Calculated properties

[PBE] Al2LiY (space group Cmcm): mass density = 3.12 g/cm3, E_coh per atom = 3.47 eV per atom, DOS at E_F = 0.48 per eV per atom
[r²SCAN] GeLaZr (space group I4/mmm), spin polarisation off: mass density = 6.58 g/cm3, E_coh per atom = 5.22 eV per atom, DOS at E_F = 1.26 per eV per atom
[r2SCAN+U] F5Fe2ORb (space group I41md): mass density = 3.75 g/cm3
[PBE] rock-salt BaTe (space group Fm-3m): mass density = 4.99 g/cm3, energy relative to the most stable decomposition products = -911 meV/atom, E_coh per atom = 3.97 eV per atom [experimental value: density = 5.13 g/cm³ (298 K), cohesive energy = 707 kJ/mol (heats of formation)]
[r²SCAN] Na6S7Sn2 (space group C2/c): mass density = 2.69 g/cm3, energy relative to the most stable decomposition products = 17 meV/atom, E_coh per atom = 3.33 eV per atom
[r2SCAN+rVV10] Pb2OIF (space group Cmme): mass density = 8.20 g/cm3, energy relative to the most stable decomposition products = -48 meV/atom, E_coh per atom = 3.88 eV per atom
[r²SCAN] Al2BaTe4 (space group P4/nbm): mass density = 4.62 g/cm3, energy relative to the most stable decomposition products = -71 meV/atom, E_coh per atom = 3.70 eV per atom
[PBE] K4HgAs2 (space group R-3m): mass density = 3.06 g/cm3, energy relative to the most stable decomposition products = -76 meV/atom, E_coh per atom = 1.82 eV per atom